{"compound": "a 4-atom Zn cluster on β-Si3N4(10-10) with 4.5 NH2 and 4.5 NH per nm²", "system": "lowest form found, unreacted with the surface", "method": "r²SCAN+rVV10", "remark": "this method missed its lab check; may include a change of the surface itself", "binding energy per atom against isolated adatoms (positive if bound) [eV]": 0.45, "energy to detach one atom as an isolated adatom [eV]": 1.01, "energy per atom relative to the bulk metal [eV]": 1.00, "binding energy per atom against free atoms (positive if bound) [eV]": 0.69, "energy to split into adsorbed clusters of 2 and 2 atoms [eV]": 1.50}
{"compound": "Sn5/Rh(111)", "system": "best structure from the search, no reaction with the substrate", "method": "GGA-PBEsol", "remark": "the same calculation in r2SCAN+rVV10 missed its lab check", "binding energy per atom against isolated adatoms (positive if bound) [eV]": 0.09, "energy to detach one atom as an isolated adatom [eV]": 0.07, "energy to split into adsorbed clusters of 3 and 2 atoms [eV]": 0.10}
{"compound": "Mo_2 on hydroxylated monoclinic HfO2(-111) (2.3 terminal, 2.3 bridging OH per nm²)", "system": "best structure from the search, no reaction with the substrate", "method": "rev-vdW-DF2", "remark": "the same calculation in r2SCAN+rVV10 missed its lab check; the intact adatom is only metastable", "binding energy per atom against isolated adatoms (positive if bound) [eV]": 1.57, "energy to detach one atom as an isolated adatom [eV]": 3.14}
{"compound": "a 3-atom Pd cluster on Si(100)-(2×1), with one H on each dimer atom", "system": "lowest form found, including any reaction with the surface", "method": "GGA-PBEsol", "remark": "the same calculation in r2SCAN+rVV10 missed its lab check; an atom lies within the surface; it reacts with the surface, and a lower structure may well be missing", "binding energy per atom against isolated adatoms (positive if bound) [eV]": 0.00, "energy per atom relative to the bulk metal [eV]": 0.10, "binding energy per atom against free atoms (positive if bound) [eV]": 4.34}